Computed values

Q: What does r2SCAN molecular dynamics give for the recoil ejection of Cl from the surface of H-passivated Si(100)-2×1 (one H on every dimer atom) after an uptake of 2.5 HCl/nm² (Cl recoil perpendicular to and away from the surface, outermost site, 1 Cl–Si surface bond, cell area 1.18 nm², 0 K) (remark: not checked against measurements)?
A: The kinetic energy left in the outward centre-of-mass motion of Cl2(SiH) once free of the surface, estimated for a recoil of 4.792 eV is 0.05 eV, the kinetic energy left in the outward centre-of-mass motion of Cl2(SiH) once free of the surface, estimated for a recoil of 5.333 eV is 0.25 eV, the kinetic energy left in the outward centre-of-mass motion of Cl2(SiH) once free of the surface, estimated for a recoil of 5.936 eV is 0.39 eV, the kinetic energy left in the outward centre-of-mass motion of Cl2(SiH) once free of the surface, estimated for a recoil of 6.262 eV is 0.43 eV and the kinetic energy left in the outward centre-of-mass motion of Cl2(SiH) once free of the surface, estimated for a recoil of 6.606 eV is 0.18 eV.